* reactant complex (RC) for the ligand-exchange reaction Pt(CH₃)Cl(CO)₂ + Al(CH₃)₃ → Pt(CH₃)₂(CO)₂ + Al(CH₃)₂Cl in the gas phase, S = 0: ωB97X-D3(BJ) Al–Cl separation for the bond created by the reaction 2.47 Å, MBO(Al–Cl) for the bond formed during the reaction 0.40
* B/P co-doped amorphous silica (3 B and 2 P per 14 Si, Si₂₈B₆P₄O₇₅ supercell), reaction Si-O + CH3OH → Si-OCH3 + H-O of one molecule with one Si-O bond, one 1.66 Å bond chosen for a low-energy saddle point, first coordination shell 4 O around the attacked Si and 1 P + 1 Si around the leaving O, whose bond angle is 123°: r²SCAN on r²SCAN+rVV10 geometries (remark: barely checked against measurements; the glass is a bond-switching model; other bonds change too; probably about 0.2 eV too low, to judge by coupled cluster on molecules; includes a lasting rearrangement of the glass; a higher saddle may lie on the way) transition-state energy relative to the gas-phase molecule and pristine glass 0.44 eV
* heavily doped GaP (F-43m) with 1.56% substitution of P by C ([C] = 3.9×10²⁰ cm⁻³), neutral dopants in a periodic supercell, undoped r2SCAN lattice parameters, without SOC: LAK on r²SCAN geometries (remark: not checked against measurements) depth of the Fermi level below the VBM 0.128 eV, Fermi level position below the conduction band minimum 2.376 eV
* baddeleyite (zirconia), technetium incorporated on the zirconium sublattice, total spin moment of 3 μB in the 0 charge state and 2 μB in the -1 charge state: r²SCAN (remark: such energies were too low in their lab check) vertical emission energy for radiative electron capture at charge state 0 0.13 eV, vertical optical ionization energy, electron to the conduction band, initial charge state -1 1.55 eV
* bare Co(0001), N atom (bonded to 3 C, and to Co of the surface) of intact adsorbed NMe3, coverage 1.19 per nm²: RPBE ΔSCF on r²SCAN+rVV10 geometries (remark: its lab check passed, but had no case like this) N 1s binding energy (referenced to the Fermi level, calibrated to one measured line) 400.02 eV
* amorphous Ga-Zn oxide (Ga:Zn = 2:1), Ga atom (bonded to 4 O; 3.59 Å from the defect) at an O vacancy holding one H (charge +1; as H on metal; the missing O was bonded to 2 Ga and 1 Zn; nearest metals Zn at 1.7 Å, Ga at 1.8 Å, Ga at 3.1 Å, Ga at 3.3 Å and Ga at 3.3 Å): r²SCAN (remark: not checked against measurements; a learned potential made the glass; without the cell's charged background, about 0.2 eV higher per unit of positive charge; with the core hole its sign may differ) initial-state Ga 1s core-level binding energy shift relative to the Ga average in the defect-free film -0.28 eV, Ga 1s binding energy shift in the initial-state approximation, relative to the same atom without the defect -0.18 eV
* a-InGaZnO (In:Ga:Zn = 1:3:6), O atom (bonded to 1 Ga and 3 Zn at 1.83 to 2.06 Å), quenched sample no. 7, free of defects: r²SCAN (remark: such values missed their lab check; a learned potential made the glass) ¹⁷O QCC (C_Q) 2.83 MHz, electric field gradient asymmetry parameter 0.61
* molybdenum phosphide (MoP) in P6̄m2, Crᵢ diffusion: optB86b-vdW on r²SCAN geometries magnetic moment of Cr at the transition state 0.3 μB
* GaN with dual cation substitution by Li (2.08%) and Si (4.17%) in the layered-hexagonal (h-BN-type) phase, layers held planar, fully relaxed Ga₄₅Si₂LiN₄₈ supercell, one special quasi-random structure: HSE06 on r²SCAN+rVV10 geometries (remark: this method missed its lab check) theoretical electronic band gap (counting any defect levels) 2.71 eV
* 4H-silicon carbide in P6₃mc, scandium-beryllium pair (Sc_Si–Be_Si), 4H polytype, -1 charge state, Si site with 4 C neighbors at 1.88–1.89 Å: r²SCAN (remark: such values missed their lab check; HSE06 may give another structure) C 1s initial-state CLS (binding-energy scale, perfect-crystal reference) of one atom at a distance of 1.4 Å from the defect centre 0.35 eV, carbon 1s initial-state core-level shift (CLS) in binding energy with respect to the pristine crystal, for the one atom with the lower value among 2 inequivalent types 2.4 Å from the center of the defect -1.18 eV, initial-state C 1s core-level binding energy shift relative to the pristine crystal for an atom 2.4 Å from the defect center (higher value of 2 inequivalent site types at that distance) -1.07 eV, C 1s ΔBE (initial state, defective minus perfect crystal, 2-atom average at 2.6 Å from the defect center) -1.15 eV, Si 2p initial-state CLS (binding-energy scale, perfect-crystal reference) of one atom at a distance of 2.6 Å from the defect centre -0.65 eV, silicon 2p initial-state core-level shift (CLS) in binding energy with respect to the pristine crystal, for the one atom with the lower value among 2 inequivalent types 2.7 Å from the center of the defect -0.69 eV
* substitutional Rh on one Al site 4.0 Å below the Al-terminated Al₃Ta(110) surface: BEEF-vdW on rescaled rev-vdW-DF2 geometries (remark: the same calculation in rev-vdW-DF2 missed its lab check on pure metals) Rh_Al defect formation energy with chemical potentials from solid Rh and solid Al 0.73 eV
* HZO (HfZrO₄) in Pc, lanthanum-fluorine pair (La_Zr–F_O), polar orthorhombic phase, Hf and Zr in alternate (001) planes, charge 0, on the O site with 2 Zr at 2.04 to 2.16 Å and 1 Hf at 2.13 Å, atom: O with 2 Hf at 2.11 to 2.23 Å, 1 Zr at 2.17 Å and 1 La at 2.39 Å, 2.4 Å from the defect: r²SCAN QTAIM atomic charge of O in the ground state -1.34 e, Δq_Bader(O) relative to the pristine bulk 0.00 e
* gaseous RhF3, 10 Pa in N₂ carrier gas at 100 Pa: unimolecular rate theory on CCSD(T)//PBE0-D3(BJ) (remark: the same calculation in ωB97M-V missed its lab check on main-group rates; the program warned about an electronic state) log10(k_max / s⁻¹) for total one-step unimolecular decomposition at 100 °C, with k_max an upper bound -20.2, log10(k_max / s⁻¹) for total one-step unimolecular decomposition at 200 °C, with k_max an upper bound -13.5, log10(k_max / s⁻¹) for total one-step unimolecular decomposition at 300 °C, with k_max an upper bound -9.2, log10(k_max / s⁻¹) for total one-step unimolecular decomposition at 400 °C, with k_max an upper bound -6.3, temperature at which the upper bound on the total single-step unimolecular decomposition rate constant reaches 0.01 s⁻¹ 635 °C
* amorphous indium zinc oxide with an atomic In:Zn ratio of 1:1, Zn atom (bonded to 4 O; 3.73 Å from the defect) at interstitial H (charge -1; as H on metal; nearest metals Zn at 1.6 Å, Zn at 1.6 Å, In at 2.9 Å, In at 2.9 Å and In at 3.2 Å): r²SCAN (remark: not checked against measurements; a learned potential made the glass; usually not the lowest form at this charge; includes a lasting rearrangement of the glass; without the cell's charged background, about 0.2 eV higher per unit of positive charge; with the core hole its sign may differ) initial-state Zn 1s core-level binding energy shift relative to the Zn average in the defect-free film -0.18 eV, Zn 1s binding energy shift in the initial-state approximation, relative to the same atom without the defect -0.15 eV
* surface of amorphous InGaZnO₄, initially clean, on which O atoms at an areal density of 3.4 nm⁻² have each been replaced with 2 F, removal of one surface atom as InF3(g), surface area of 1.16 nm² per cell: RPBE//r²SCAN+rVV10 (remark: not checked against measurements; a rebuilt layer, which a real surface needn't reach; an upper bound; one patch of a glass that a learned potential made) lowest removal energy found among the sites, with any ligands supplied by the surface 3.06 eV
* amorphous In-Zn oxide (In:Zn = 1:5), Zn atom (neighbours O at 1.94, 2.01, 2.08 and 2.10 Å; nearest metal Zn at 2.89 Å; 5.36 Å from the defect) at an O vacancy holding one H (charge 0; as H on metal; the missing O was bonded to 3 In; nearest metals In at 2.1 Å, In at 2.2 Å, In at 2.8 Å, In at 3.5 Å and Zn at 3.6 Å): r²SCAN (remark: a learned potential made the glass; it may ionize in a larger cell; this form is never the stable one in HSE06) s contribution to the local spin moment in the PAW sphere 0.003 electrons, atomic p spin population (PAW sphere) 0.002 electrons, l = 2 spin population in the atom's PAW augmentation sphere 0.002 electrons